Calculated properties

HSE06 ΔSCF on r2SCAN+rVV10 geometries run on bare (-111) surface of monoclinic HfO2, surface O atom (bonded to 2 Hf, and to Ti of the adsorbate; level with the adsorbate-free surface's top heavy atom; one of 2 alike) beside the adsorbed product of the step TiCl3* → TiCl2* + Cl* (earlier: TiCl4 dissociates at its bond to Cl), at a coverage of 0.76/nm² (remark: its lab check passed, but had no case like this; the product may have lower forms) finished: core-level O 1s binding energy (from the vacuum level of the adsorbate-free surface, calibrated to one measured line) = 536.23 eV, core-level O 1s binding-energy shift (relative to the substrate's own line) = 0.75 eV
HSE06 ΔSCF on r2SCAN+rVV10 geometries run on OH-terminated α-cristobalite SiO2(101) bearing 4.9 single Si–OH groups per square nanometer, surface O atom (bonded to Si, and to Si of the adsorbate; 0.1 Å above the adsorbate-free surface's top heavy atom) beside the adsorbed product of the step O-SiHCl2* + O3 → O-SiCl2(OOOH)* (earlier: SiHCl3 binds at O-H and loses Cl as HCl), at a coverage of 0.61/nm² (remark: its lab check passed, but had no case like this; the product may have lower forms) finished: core-level O 1s binding energy (from the vacuum level of the adsorbate-free surface, calibrated to one measured line) = 538.32 eV, core-level O 1s binding-energy shift (relative to the substrate's own line) = 0.37 eV
ωB97M-V/C-PCM//B3LYP-D4 run on aqueous etching reaction in which HF acts with H3PO4 to split the Si–N bond of Si(NHSiH3)(OH)2-NHSiH3 (a model cluster for Si3N4), associative mechanism, 3 additional explicit waters, preformed etchant complex at 1 mol/L (remark: this method missed its lab check; the change with temperature is unreliable; ωB97M-V's Si-N barriers are far below those from measured etch rates) finished: log10 of the Eyring rate per bond in s⁻¹ (80 °C, 1 mol/L of preassociated etchant) = 5.3, log10 of the Eyring rate per bond in s⁻¹ (160 °C, 1 mol/L of preassociated etchant) = 4.6
DD-RSH-CAM run on silicon carbodiimide nitride (Si2CN4) (Aea2, orthorhombic), Cd dopant on a Si site finished: transition level above valence band (+4/+3) = 0.43 eV, transition level below conduction band (+4/+3) = 7.03 eV, transition level above valence band (+3/+2) = 0.69 eV, transition level below conduction band (+3/+2) = 6.77 eV, transition level above valence band (+2/-1) = 1.96 eV, transition level below conduction band (+2/-1) = 5.50 eV
r2SCAN+rVV10 run on amorphous Al2O3 with a surface OH density of 7.2 nm⁻², band of the bend of OH bonded to three Al (the lower in wavenumber of 2 such; one mode per cell) at the reacting site before the step O-H* + HfCl4 → O-HfCl3* + HCl, cell area 1.1 nm² (remark: such values missed their lab check in r2SCAN+rVV10; one small patch, and a learned potential made the glass; other bonds also changed, which the equation doesn't show) finished: harmonic wavenumber = 1128 cm-1
HSE06 hybrid DFT run on bixbyite In2O3 (Ia-3), F on O's site next to a vacancy of In, on the In site with 6 O neighbours at a mean 2.19 Å, net spin 1 μB at charge +1 and 0 μB at charge 0 (remark: one charge is never the lowest (negative U)) finished: transition level above valence band (+1/0) = 1.88 eV, transition level below conduction band (+1/0) = 0.73 eV
harmonic transition-state theory on RPBE//rev-vdW-DF2 run on HCl* dissociation to Cl* + H* on Cl-precovered (5.2 nm⁻²) Si-terminated NbSi2(10-12), surface cell area 1.53 nm² (remark: any barrier to entering the layer is left out) finished: log10 of the reaction probability per collision from the gas (300 °C, if the layer doesn't block it) = -5.4
r2SCAN on r2SCAN+rVV10 geometries run on chlorine-passivated Si0.5Ge0.5(100)-2×1 surface (one Cl on each dimer atom), surface Cl atom (bonded to Ge, and to Zn of the adsorbate; 0.1 Å above the adsorbate-free surface's top heavy atom) beside reacted ZnEt2 (split into C2H5ClZn (with Cl from the slab, on Cl) and C2H5 (on Ge)), at a coverage of 0.82/nm² (remark: one random arrangement of the alloy; other products may be lower) finished: Bader charge of Cl (ground state) = -0.55 e, Bader charge of Cl (with the core hole, counting its charge) = 0.04 e
binary-encounter-Bethe (BEB) theory on G0W0 levels//ωB97X-D3(BJ) run on gaseous WH, name: tungsten monohydride (remark: not checked against measurements) finished: peak total electron-impact ionization cross section = 8.11 Å², electron energy at the peak of the ionization cross section = 54 eV
r2SCAN meta-GGA run on InGaZnO4 in a low-density amorphous state at 5.24 g/cm³, O atom (bonded to 1 In, 1 Ga and 1 Zn; 2.25 Å from the defect) at interstitial H (charge +1; as a hydroxyl; nearest metals Ga at 2.4 Å, In at 2.6 Å, Zn at 2.7 Å, Ga at 2.9 Å and Zn at 3.4 Å) (remark: such values missed their lab check; a learned potential made the glass) finished: quadrupole coupling C_Q of ¹⁷O = 5.21 MHz, field-gradient asymmetry η = 0.71
HSE06-D3(BJ)//r2SCAN+rVV10 with a ωB97M-V cluster correction run on Si(100)-(2×1), with one H on each dimer atom, etch step (*Si)2(*SiH)Si• + CF4(g) → (*Si)2(*SiH)SiF + CF3(g) (the dangling bond taking F from CF4), 1.18 nm² cell (remark: r2SCAN+rVV10 missed its lab check on barriers; semilocal DFT tends to lower or remove radicals' barriers) finished: activation barrier (from the adsorbed state) = 1.66 eV, transition-state energy (relative to the separated reactants) = 1.52 eV, reverse barrier (from the adsorbed products) = 1.86 eV, overall barrier (largest rise from any state to a later one, desorption included) = 1.66 eV
r2SCAN-D4/SMD//B3LYP-D4 run on oxidation of the Si–C bond of the SiC or SiCO cluster model Si(OH)F2–CH2SiH3 by CH₃C(O)OOH (aq), with 3 extra water molecules treated explicitly, 1 mol L⁻¹ etchant, oxidation via a multistep mechanism (remark: this method missed its lab check) finished: Gibbs energy of the reactant complex relative to the separated reactants (25 °C) = 14.9 kJ/mol, Gibbs energy of the first intermediate relative to the separated reactants (adduct, 25 °C) = 42.1 kJ/mol, Gibbs energy of the second transition state relative to the separated reactants (Si-O forms and H transfer, 25 °C) = 67.3 kJ/mol, Gibbs energy of the second intermediate relative to the separated reactants (adduct, 25 °C) = 37.1 kJ/mol, Gibbs energy of the third transition state relative to the separated reactants (C-O forms, Si-C breaks and O-O breaks, 25 °C) = 73.9 kJ/mol, Gibbs energy of the product complex relative to the separated reactants (25 °C) = -291.0 kJ/mol